With AM05, we obtain for CsCl-type InRh a density of states within about 0.2 eV of the Fermi level of 0.604 states/eV per atom and a mean Fermi velocity of 3.825 10⁵ m/s.

With PBEsol, we obtain for CoPSe (P213) a shear modulus (Hill average) of 120.1 GPa, a Young's modulus (Hill average) of 288.2 GPa, an elastic constant C11 of 370.0 GPa, an elastic constant C12 of 54.90 GPa and an elastic constant C44 of 100.1 GPa.

With rev-vdW-DF2, we obtain for Ni6SiC2F6 (P-31m) a volume of 10.6 Å³ per atom.

Calculations on chalcopyrite copper aluminum sulfide (under biaxial strain of +1% in the (110) plane) with mTASK yield a theoretical smallest direct gap of 2.990 eV. Experimentally, unstrained CuAlS2 (I-42d) has a band gap of 3.45 eV.

With optB86b-vdW, we obtain for In3Pd2Y3 (P-62m) (under biaxial strain of -2.4% in the (0001) plane, other dimensions fixed) a density of states within about 0.2 eV of the Fermi level of 0.624 states/eV per atom.

Calculations on Pt2S2SeTe (P2_1/m) (under 2 GPa pressure) with rev-vdW-DF2 yield a density of states within about 0.4 eV of the Fermi level of 0.297 states/eV per atom.

Calculations on α-SnSe (Pnma) with GLLB-SC yield a hole mass (harmonic mean over directions) of 0.348 m_e. In the lab, SnSe (Pnma) shows a hole mass of 0.15 m_e (orthorhombic, density-of-states).

With SOGGA, we obtain for SrPtP6 (C2/m) a volume of 20.3 Å³ per atom.